{"compound": "I1 La1 Pt1", "space_group": "P-3m1", "system": "+0.75% biaxial strain parallel to (0001)", "method": "HSE06+D3", "lowest optical phonon at the zone centre (negative if imaginary) [cm⁻¹]": 41.92}
{"compound": "Au2 Ge2 Sc1 Y1", "space_group": "P3m1", "method": "PET-OMat-S (machine-learned potential)", "lowest optical phonon at the zone centre (negative if imaginary) [cm⁻¹]": 63.37}
{"compound": "Cd1 Hf2 Mg2 O8 Zn1", "space_group": "Imm2", "system": "at the lattice parameters of Mg2ZnCdPt2O8", "method": "r2SCAN", "lowest optical phonon at the zone centre (negative if imaginary) [cm⁻¹]": 69.67}
{"compound": "In1 S1 Tl1", "space_group": "Cmcm", "system": "-1.6% biaxial strain parallel to (001)", "method": "r2SCAN", "lowest optical phonon at the zone centre (negative if imaginary) [cm⁻¹]": 30.14}
{"compound": "Al1 N3 P3 Sb5", "space_group": "P3m1", "system": "at the lattice parameters of In5AlN3P3", "method": "r2SCAN", "lowest optical phonon at the zone centre (negative if imaginary) [cm⁻¹]": -54.98}
{"compound": "ScCu2Sn3", "space_group": "P6/mmm", "system": "on the lattice of ScCu2Al3", "method": "r2SCAN", "lowest optical phonon at the zone centre (negative if imaginary) [cm⁻¹]": -136.3}
{"compound": "B1 Pt3 Zr1", "space_group": "Pm-3m", "method": "LDA", "lowest optical phonon at the zone centre (negative if imaginary) [cm⁻¹]": -123.3}
{"compound": "D019 WCo3", "space_group": "P6_3/mmc", "method": "EAM (force field)", "lowest optical phonon at the zone centre (negative if imaginary) [cm⁻¹]": -90.02}
{"compound": "chalcopyrite CuBS2", "system": "+2.25% biaxial strain parallel to (100)", "method": "r2SCAN+D3(BJ)-ATM", "lowest optical phonon at the zone centre (negative if imaginary) [cm⁻¹]": 101.7, "mean electronic relative permittivity": 7.815, "long-wavelength refractive index (mean over directions)": 2.796}
{"compound": "Cu3Al3SiSe8", "space_group": "P-4", "method": "HSE06", "lowest optical phonon at the zone centre (negative if imaginary) [cm⁻¹]": 56.17}
{"compound": "Ag2 Cu1 Si1 Te4", "space_group": "I-42m", "system": "under uniaxial strain of +1% in the [001] direction", "method": "PET-OMAD-S (machine-learned potential)", "lowest optical phonon at the zone centre (negative if imaginary) [cm⁻¹]": 41.51}
{"compound": "P2 S1 Se2", "space_group": "R-3m", "method": "rVV10", "lowest optical phonon at the zone centre (negative if imaginary) [cm⁻¹]": -89.63}
{"compound": "Sb1 Ti1 Zn2", "space_group": "I-4m2", "method": "MACE-MPA-0 (machine-learned potential)", "lowest optical phonon at the zone centre (negative if imaginary) [cm⁻¹]": 97.84}
{"compound": "L12 TaRh3", "system": "[110] axis strained by -3.6%, remaining dimensions unchanged", "method": "PBEsol", "lowest optical phonon at the zone centre (negative if imaginary) [cm⁻¹]": 135.0}
{"compound": "BaPtAs2O8", "space_group": "C2/m", "method": "SevenNet-l3i5+D3(BJ) (machine-learned potential)", "lowest optical phonon at the zone centre (negative if imaginary) [cm⁻¹]": 56.22}
{"compound": "Ge5 Nb4 Sn1", "space_group": "R3m", "method": "PET-MAD-S 1.6 (machine-learned potential)", "lowest optical phonon at the zone centre (negative if imaginary) [cm⁻¹]": -29.54}
{"compound": "C1 Ca2 Ge2 Os2", "space_group": "C2/m", "system": "sheared by +2.4% between the [010] and [001] axes", "method": "r2SCAN", "lowest optical phonon at the zone centre (negative if imaginary) [cm⁻¹]": 104.6}
{"compound": "S2 Sc6 Se2 Te5", "space_group": "C2/m", "method": "r2SCAN+D3(BJ)", "lowest optical phonon at the zone centre (negative if imaginary) [cm⁻¹]": 55.89}
{"compound": "MgCdSSe", "space_group": "Pmm2", "method": "r2SCAN", "lowest optical phonon at the zone centre (negative if imaginary) [cm⁻¹]": 66.43, "mean lattice thermal conductivity at 300 K [W/(m K)]": 9.533, "mean lattice thermal conductivity at 300 K with a single isotope of each element [W/(m K)]": 9.913}
{"compound": "Cr2 Ni1", "space_group": "Fd-3m", "method": "HSE06", "lowest optical phonon at the zone centre (negative if imaginary) [cm⁻¹]": 116.3}
{"compound": "Si1 Ti1 Zr1", "space_group": "I4/mmm", "system": "-1.2% biaxial strain parallel to (001)", "method": "r2SCAN", "lowest optical phonon at the zone centre (negative if imaginary) [cm⁻¹]": 146.9}
{"compound": "RbBrF2", "space_group": "R-3m", "system": "-1.5% biaxial strain in the (0001) plane", "method": "vdW-DF3-opt1", "lowest optical phonon at the zone centre (negative if imaginary) [cm⁻¹]": 77.18}
{"compound": "Ag1 O2 Rb1", "space_group": "C2/c", "method": "PBEsol", "lowest optical phonon at the zone centre (negative if imaginary) [cm⁻¹]": 67.39, "mean electronic relative permittivity": 3.756, "long-wavelength refractive index (mean over directions)": 1.938}
{"compound": "Hf3 Zr1", "space_group": "P-6m2", "method": "PBEsol", "lowest optical phonon at the zone centre (negative if imaginary) [cm⁻¹]": 50.30, "resistivity from phonons at 300 K (in the basal plane) [μΩ cm]": 37.09, "resistivity from phonons at 300 K (along c) [μΩ cm]": 45.13, "electron-phonon coupling constant λ": 0.452, "electrons' mean free path at 300 K [nm]": 4.378}
{"compound": "C1 N2 Zn1", "space_group": "I-42d", "method": "HSE06", "lowest optical phonon at the zone centre (negative if imaginary) [cm⁻¹]": 59.46}
{"compound": "As2 Ba1 Ir1 Ru1", "space_group": "I-4m2", "method": "PBEsol", "lowest optical phonon at the zone centre (negative if imaginary) [cm⁻¹]": 77.30, "resistivity from phonons at 300 K (in the basal plane) [μΩ cm]": 40.68, "resistivity from phonons at 300 K (along c) [μΩ cm]": 65.80, "electron-phonon coupling constant λ": 0.428, "electrons' mean free path at 300 K [nm]": 4.434}
{"compound": "LaY2TiO", "space_group": "P4/mmm", "method": "SevenNet-0 (machine-learned potential)", "lowest optical phonon at the zone centre (negative if imaginary) [cm⁻¹]": -152.2}
{"compound": "Cd5 Se3 Te2", "space_group": "Imm2", "system": "+1.6% biaxial strain parallel to (010)", "method": "r2SCAN", "lowest optical phonon at the zone centre (negative if imaginary) [cm⁻¹]": 30.16}
{"compound": "Al2 Mg1 O6 Si1", "space_group": "R-3", "method": "r2SCAN+D3(BJ)", "lowest optical phonon at the zone centre (negative if imaginary) [cm⁻¹]": 253.2, "mean electronic relative permittivity": 2.994, "long-wavelength refractive index (mean over directions)": 1.730, "birefringence (extraordinary less ordinary index)": 0.001}
{"compound": "K2NiF4-type Ca2SiO4", "system": "-1% biaxial strain parallel to (100)", "measured": "unstrained Ca2SiO4 (β (larnite), P21/c): refractive index 1.715 (at 589 nm)", "method": "r2SCAN+D4", "lowest optical phonon at the zone centre (negative if imaginary) [cm⁻¹]": 208.4, "mean electronic relative permittivity": 3.501, "long-wavelength refractive index (mean over directions)": 1.871}
{"compound": "Cs2LiSb", "space_group": "F-43m", "method": "optB88-vdW", "lowest optical phonon at the zone centre (negative if imaginary) [cm⁻¹]": 63.72}
{"compound": "O1 Sb2 Sr5 Te1", "space_group": "P4/mmm", "system": "at the lattice parameters of Ba5Sb2OTe", "method": "r2SCAN", "lowest optical phonon at the zone centre (negative if imaginary) [cm⁻¹]": -62.69}